First-principles data

Within DFT (PBEsol), silicon dioxide in I-42d, no. 122 (pressurized to 6 GPa) is found to have a conduction-band effective mass of 0.49 m_0. As measured, SiO2 (amorphous) has an electron mass of 0.5 m_e (film, tunnelling effective mass, thermally grown thin oxide, Fowler-Nordheim tunnelling).
Within MACE-MPA-0 (machine-learned potential), In3Mn2Ni in P4/mmm, no. 123 is found to have a V/N of 17.2 A^3/atom.
AgMn2S4Sn in I-42m, no. 121 was studied in DFT (PBEsol), where its a-axis lattice constant equals 5.519 angstrom, its lattice parameter c equals 11.45 angstrom, its D_calc equals 4.427 g/cm3 and its average nearest-neighbor distance equals 2.370 angstrom.
CH3N3O2S in P-1, no. 2 (pressurized to 1.5 GPa) was studied in r2SCAN+D3(BJ), where its lowest zone-center optical phonon frequency (negative if imaginary) equals 53.82 cm-1.
Within DFT-LDA, PtRhScSn in I-4m2, no. 119 (biaxially strained by +3% in the (110) plane) is found to have a computed band gap E_g of 0.00 eV.
rock-salt strontia (biaxially strained by +3% in the (110) plane) was studied in DFT (PBEsol), where its orientationally averaged effective hole mass (harmonic average) equals 0.884 m_0, its strain energy equals 17.17 meV atom⁻¹ and its half-trace of the in-plane stress tensor (compression negative) equals 5.277 GPa.
Within TM, ordered Mg0.125Cd0.75Zn0.125S in P-42m, no. 111 (pressurized to 1 GPa) is found to have an orientationally averaged effective hole mass (harmonic average) of 0.402 m_0.
NiGe2 in Cmce (+1.5% shear strain between [100] and [010]) was studied in DFT (PBEsol), where its computed band gap E_g equals 0.00 eV.
Cr2ZrS4 in C2/m (no spin) was studied in r2SCAN meta-GGA, where its V/N equals 16.4 A^3/atom.
ordered Cs1.5K0.5AgSb in Pm, no. 6 was studied in TPSS, where its computed direct band gap equals 1.212 eV.
Within GW (G₀W₀@r2SCAN), C10H10Cl2CdN6O2 in P-1, no. 2 is found to have a computed direct band gap of 5.330 eV.
Within HSEsol, ordered Mg0.25Cd0.75Se0.25Te0.75 in P3m1, no. 156 (ε_biax = -3.6% in the (0001) plane, all other strains zero) is found to have a strong-absorption edge at α = 10 × 10⁴ cm⁻¹ of 3.183 eV, a power reflection coefficient at 589 nm of 21.41 %, a RI at 589 nm of 2.719, an extinction coefficient k at 589 nm of 0.086, a RI at 193 nm of 1.986 and an extinction coefficient k at 193 nm of 2.306.
AgCuIn2S4 in I-42m, no. 121 (sheared by +2.25% between the [001] and [110] axes) was studied in HSE06 hybrid DFT, where its computed direct band gap equals 1.210 eV, its 50th-percentile optical transition energy equals 6.517 eV, its strain energy equals 1.043 meV atom⁻¹ and its σ_shear equals 0.681 GPa.
ordered Cu2ZnSi0.5Ge0.5S4 in Amm2, no. 38 was studied in HSE06 hybrid DFT, where its computed direct band gap equals 1.947 eV.
Within DFT (PBEsol), ordered Mg0.875Zn0.125 in P-6m2, no. 187 (under uniaxial strain of +0.5% in the [1-100] direction) (remark: doubtful) is found to have a density of states N(E) averaged over approximately E_F ± 0.2 eV of 0.329 states/eV per atom.
Cd3CaO4 in Cmmm (+0.5% biaxial strain in the (001) plane) was studied in MS-B86bl, where its V/N equals 13.8 A^3/atom.
Within r2SCAN meta-GGA, ordered Mg0.25Cd0.25Zn0.25Hg0.25Te in Pmm2, no. 25 (under uniaxial strain of -2% in the [010] direction) is found to have an orientationally averaged effective hole mass (harmonic average) of 0.242 m_0, a strain energy of 1.964 meV atom⁻¹ and a σ (uniaxial, tension positive) of -0.942 GPa.
Within optB88-vdW, CoNiSi2V2 in P-4m2, no. 115 (biaxially strained by +0.5% in the (001) plane) (remark: doubtful) is found to have a spin polarization near the Fermi level of 39.78 %.
Cu4FeAl5 in P4/mmm was studied in EAM (force field), where its V/N equals 13.9 A^3/atom.
ordered In0.25Ga0.5Al0.25As in I-4, no. 82 was studied in r2SCAN meta-GGA, where its conduction-band effective mass equals 0.07 m_0.
Within PET-MAD-S 1.6 (machine-learned potential), CuIn5Pd4 in P3m1, no. 156 (biaxially strained by +1% in the (0001) plane) is found to have a V/N of 18.7 A^3/atom.
Br2GeLa2 in P-3m1, no. 164 was studied in r2SCAN+D3(BJ) (remark: doubtful), where its orientationally averaged effective hole mass (harmonic average) equals 0.967 m_0.
Within r2SCAN meta-GGA, fluorite-type titanium dihydride (+2% [110] uniaxial strain, lateral dimensions fixed) (remark: doubtful: the cells may differ in a second way, such as a distortion that only some of them made, so their differences needn't come from the stated change; without LO-TO splitting) is found to have a maximum zone-center phonon frequency (no LO-TO splitting) of 1327 cm-1.
Within PET-OMat-S (machine-learned potential), Co2Rh3V3 in Immm, no. 71 is found to have an enthalpy of formation of -0.27 eV per atom.